DFT results

amorphous oxide of In and Zn in the atomic ratio 1:2, Zn atom (bonded to 5 O at 1.99 to 2.18 Å), no defects, quench #5
functional: r2SCAN with semicore states
remark: such values missed their lab check; a learned potential made the glass
quadrupole coupling C_Q of ⁶⁷Zn: 15.3 MHz

amorphous Ga-Zn oxide (Ga:Zn = 1:5), Zn atom (bonded to 4 O; 3.95 Å from the defect) at interstitial H (charge +1; as a hydroxyl; nearest metals Zn at 2.4 Å, Ga at 2.5 Å, Zn at 2.6 Å, Zn at 2.6 Å and Zn at 2.8 Å)
functional: LAK on r2SCAN geometries
remark: such values missed their lab check; a learned potential made the glass; includes a lasting rearrangement of the glass
quadrupole coupling C_Q of ⁶⁷Zn: 29.5 MHz

amorphous oxide of Ga and Zn in the atomic ratio 1:2, Zn atom (bonded to 4 O; to 5 O without the defect; 2.26 Å from the defect) at an O vacancy holding two H (charge +2; as one H on metal and a hydroxyl; the missing O was bonded to 1 Ga and 3 Zn; nearest metals Ga at 1.7 Å, Zn at 2.3 Å, Zn at 2.8 Å, Zn at 3.0 Å and Zn at 3.4 Å)
functional: r²SCAN
remark: such values missed their lab check; a learned potential made the glass
quadrupole coupling C_Q of ⁶⁷Zn: -27.9 MHz
field-gradient asymmetry η: 0.58

amorphous oxide of In and Zn in the atomic ratio 1:1, Zn atom (bonded to 4 O at 1.93 to 2.06 Å), no defects, quench #6
functional: LAK on r2SCAN geometries
remark: such values missed their lab check; a learned potential made the glass
quadrupole coupling C_Q of ⁶⁷Zn: 18.0 MHz

amorphous oxide of In and Zn in the atomic ratio 1:3, Zn atom (neighbours O at 1.95, 1.95, 2.01 and 2.04 Å; nearest metal Zn at 2.78 Å; 2.17 Å from the defect) at interstitial H (charge +1; as a hydroxyl; nearest metals Zn at 2.2 Å, Zn at 2.3 Å, Zn at 2.5 Å, Zn at 2.7 Å and Zn at 2.7 Å)
functional: r²SCAN
remark: such values missed their lab check; a learned potential made the glass; the sign means little, as η is near 1
quadrupole coupling C_Q of ⁶⁷Zn: 10.5 MHz
field-gradient asymmetry η: 0.98

amorphous oxide with a metal composition of In:Ga:Zn = 1:1:2, Zn atom (neighbours O at 1.92, 2.12 and 2.13 Å; H at 1.72 Å; nearest metal Zn at 2.97 Å; 1.72 Å from the defect) at an O vacancy with one H 4.3 Å away (charge -1; as H on metal; the missing O was bonded to 2 In and 2 Zn; the metals nearest to the vacant site are In at 1.7 Å, Zn at 1.9 Å, Zn at 2.0 Å, Zn at 2.6 Å and Zn at 3.3 Å)
functional: r²SCAN
remark: such values missed their lab check; a learned potential made the glass; it may ionize in a larger cell; metals trap two of the electrons, and in HSE06 such forms are almost never as stable as charge +1; includes a lasting rearrangement of the glass
quadrupole coupling C_Q of ⁶⁷Zn: -23.4 MHz
field-gradient asymmetry η: 0.26

amorphous oxide with a metal composition of In:Ga:Zn = 1:3:6, Zn atom (with a share of the trapped electrons; neighbours O at 2.02, 2.02 and 2.08 Å; nearest metal Ga at 2.46 Å; 1.74 Å from the defect) at an O vacancy (charge 0; the missing O was bonded to 1 Ga and 3 Zn; nearest metals Ga at 1.4 Å, Zn at 1.7 Å, Zn at 1.8 Å, Zn at 2.5 Å and Zn at 3.5 Å)
functional: HSE06 on r2SCAN geometries
remark: such values missed their lab check; a learned potential made the glass
quadrupole coupling C_Q of ⁶⁷Zn: 24.5 MHz
field-gradient asymmetry η: 0.46

amorphous oxide with a metal composition of In:Ga:Zn = 2:1:3, Zn atom (bonded to 4 O at 1.89 to 2.00 Å), no defects, quench #3
functional: r2SCAN with semicore states
remark: such values missed their lab check; a learned potential made the glass
quadrupole coupling C_Q of ⁶⁷Zn: -19.2 MHz

amorphous oxide of In and Zn in the atomic ratio 1:5, Zn atom (bonded to 4 O; 3.87 Å from the defect) at an O vacancy holding two H (charge 0; as two H on metals; the missing O was bonded to 4 Zn; nearest metals Zn at 1.9 Å, Zn at 1.9 Å, Zn at 2.3 Å, Zn at 2.4 Å and Zn at 3.1 Å)
functional: r²SCAN
remark: such values missed their lab check; a learned potential made the glass
quadrupole coupling C_Q of ⁶⁷Zn: 37.4 MHz
field-gradient asymmetry η: 0.21

amorphous oxide with a metal composition of In:Ga:Zn = 4:1:1, Zn atom (bonded to 4 O and 1 H; to 4 O without the defect; 1.96 Å from the defect) at interstitial H (charge -1; as H on metal; nearest metals In at 1.8 Å, Zn at 2.0 Å, In at 2.6 Å, Ga at 3.0 Å and Ga at 3.2 Å)
functional: r²SCAN
remark: such values missed their lab check; a learned potential made the glass; usually not the lowest form at this charge
quadrupole coupling C_Q of ⁶⁷Zn: 21.9 MHz
field-gradient asymmetry η: 0.25

amorphous oxide of Ga and Zn in the atomic ratio 2:1, Zn atom (bonded to 4 O; 3.18 Å from the defect) at interstitial H (charge -1; as H on metal; nearest metals Zn at 1.6 Å, Ga at 1.8 Å, Ga at 2.9 Å, Zn at 3.1 Å and Zn at 3.2 Å)
functional: LAK on r2SCAN geometries
remark: such values missed their lab check; a learned potential made the glass; usually not the lowest form at this charge
quadrupole coupling C_Q of ⁶⁷Zn: -25.8 MHz

amorphous oxide of Ga and Zn in the atomic ratio 1:1, Zn atom (bonded to 4 O; 2.44 Å from the defect) at interstitial H (charge +1; as a hydroxyl; nearest metals Zn at 2.4 Å, Zn at 2.4 Å, Zn at 2.6 Å, Ga at 2.7 Å and Zn at 2.7 Å)
functional: HSE06 on r2SCAN geometries
remark: such values missed their lab check; a learned potential made the glass; includes a lasting rearrangement of the glass
quadrupole coupling C_Q of ⁶⁷Zn: 17.0 MHz

amorphous oxide with a metal composition of In:Ga:Zn = 5:1:6, Zn atom (bonded to 4 O; 3.75 Å from the defect) at an O vacancy holding two H (charge +2; as one H on metal and a hydroxyl; the missing O was bonded to 2 In and 1 Ga; nearest metals Ga at 1.8 Å, In at 2.3 Å, In at 2.4 Å, Zn at 3.4 Å and Zn at 3.7 Å)
functional: LAK on r2SCAN geometries
remark: such values missed their lab check; a learned potential made the glass
quadrupole coupling C_Q of ⁶⁷Zn: 20.5 MHz

amorphous form of InGaZnO₄, Zn atom (bonded to 4 O; 3.66 Å from the defect) at an O vacancy with one H 4.0 Å away (charge -1; as H on metal; the missing O was bonded to 1 In, 1 Ga and 1 Zn; the metals nearest to the vacant site are Ga at 1.4 Å, In at 1.7 Å, Zn at 2.2 Å, Zn at 3.3 Å and In at 3.5 Å)
functional: HSE06 on r2SCAN geometries
remark: such values missed their lab check; a learned potential made the glass; metals trap two of the electrons, and in HSE06 such forms are almost never as stable as charge +1
quadrupole coupling C_Q of ⁶⁷Zn: -24.0 MHz